Calculated properties

Calculations on trimethylindium adsorbed on a full inhibitor layer of (dimethylamino)trimethylsilane (bound by SiMe3(NMe2) + H* → SiC3H9* + C2H7N; 2.8 per nm²) on amorphous SiO$_{2}$ surface bearing 4.1 OH groups per nm² (lateral cell area: 1.45 nm²) with r2SCAN+rVV10 (remark: one patch of a glass that a learned potential made; the slab has a lower form) yield a d(In_ads–O_surf), shortest of 3.18 angstrom, a height of the precursor's In relative to the undisturbed layer's topmost non-H atom of -0.5 angstrom and an adsorbate net charge from Bader analysis of 0.02 e. With r2SCAN with spin–orbit coupling, we obtain for alpha-WC (remark: not checked against measurements) an e-ph coupling constant of 0.157, a λ$_{tr}$ (∥ a) of 0.167, a transport electron-phonon coupling strength λ$_{tr}$ for current along c of 0.160 and an Allen-Dynes logarithmic average phonon frequency of 43.0 meV. With transition-state theory on RPBE//r2SCAN+rVV10, we obtain for the ligand transfer F* + TiCl4 → Cl* + TiFCl3, which hands Cl to a top Zr atom (originally bonded to 6 F) on β-ZrF4(100) (1.54 nm² cell) (remark: r2SCAN+rVV10 missed its lab check on barriers; a higher saddle may lie on the way; a lower path may exist; the products lie above the transition state; the saddle may be that of another motion) a log10 of the reaction rate per free site (s⁻¹) from the gas at 1 Torr and 150 °C of -13.3, a log10 of the reaction rate per free site (s⁻¹) from the gas at 1 Torr and 250 °C of -10.8 and a log10 of the reaction rate per free site (s⁻¹) from the gas at 1 Torr and 350 °C of -9.0. With r2SCAN+rVV10, we obtain for 4H hexagonal BiAlO3 (stress-free, space group Cmc21) (remark: not checked against measurements; the 4H hexagonal cell's phonons weren't tested) an average length of the bonds to bismuth of 2.238 angstrom, an effective coordination number of Bi of 4.1, an average length of the bonds to aluminum of 1.844 angstrom and an effective coordination number of Al of 5. Calculations on the reaction Zr(SH)$_{3}$(g) → Zr(SH)$_{2}$(g) + SH(g) with CCSD(T)//ωB97X-D3(BJ) (remark: not checked against measurements; a ground state's spin is unsure) yield a D_0 of 4.06 eV. Calculations on the band of the rock of CH3 bonded to N (mixed with the rock of CH3 bonded to C; the higher in wavenumber of 2 such; one mode per cell) at the reacting site after the step Si-H* + Hf(NEtMe)4 → Si-NEtMe* + HfH(NEtMe)3 on H-terminated Si(100)-(2×1) (one H per dimer atom) (lateral cell size 1.2 nm²) with PBEsol (remark: not checked against measurements; the product may have lower forms) yield an IR intensity per cell with the field normal to the surface of 4.5 km/mol. Calculations on a (111)-oriented SrTiO$_{3}$/CaHfO$_{3}$ perovskite superlattice (unstressed stack of alternating 1- and 1-cation-plane slabs, Pc) with DD-PBE0 on r2SCAN+rVV10 geometries (remark: not checked against measurements) yield a calculated energy band gap of 4.79 eV. With PBE0-D4//rev-vdW-DF2, we obtain for solid In2(tmeda)(Me)6 (molecular crystal, space group P21/c, 2 formula units per primitive cell, hypothetical packing copied from the Ga analogue) (remark: the same calculation in rev-vdW-DF2 missed its lab check on differences between like compounds; melting and decomposition are ignored; this method overstates metal-organics' vapor pressures, on average over tenfold; the real compound may be bridged, and far less volatile; a very soft mode may overstate the entropy and pressure) a log₁₀[p$_{vap}$(25 °C)/Pa] of 1.3, a log₁₀[p$_{vap}$(75 °C)/Pa] of 3.9, a log₁₀[p$_{vap}$(125 °C)/Pa] of 5.8 and a temperature for a sublimation pressure of 1 Torr of 312 K.